DFT results

monoclinic ZrCu2Te3 (C2/m) by r2SCAN+rVV10 => cell volume per atom 24.8 Å^3/atom